Simulation summary

an antiparallel SnSe2/ZrSe2 heterobilayer with AbC AcB stacking (SnSe2 on top) (bottom-up stacking notation, uppercase anions, strained into a commensurate 1×1 cell) was studied in rev-vdW-DF2 (remark: not checked against measurements), where its computed VBM–CBM gap equals 0.36 eV.